Calculated properties

SrHfNiAs$_{2}$ [No. 119] by HSE -> formation energy -0.99 eV/atom